| compound | symmetry | theory | result |
|---|---|---|---|
| CsSnVF6 | Imma | r2SCAN+U | density 4.32 g cm⁻³; formation energy with respect to competing phases 45 meV/atom |
| Dy₂S₂Se | Pnma | PBE | density 5.68 g cm⁻³; formation energy with respect to competing phases 38 meV/atom |
| CIr₃Li₃Sn | R3 | r2SCAN | density 10.38 g cm⁻³; formation energy with respect to competing phases 197 meV/atom; atomisation energy per atom 4.72 eV atom⁻¹; total density of states (TDOS) at EF 0.11 per eV per atom |
| SrPd2AuZn2 | Cmmm | r2SCAN | density 9.24 g cm⁻³; atomisation energy per atom 3.34 eV atom⁻¹; total density of states (TDOS) at EF 0.366 per eV per atom |